Crystal & Space group & Case & Functional & Shortest H-Hf distance [Å] & Distance of H from the nearest ideal C site (a vacated one) [Å] \\
\hline
HfC & Fm-3m & H at a vacancy trap on the C sublattice, H in 6-fold Hf coordination & DFT-r2SCAN & 2.44 & 0.00 \\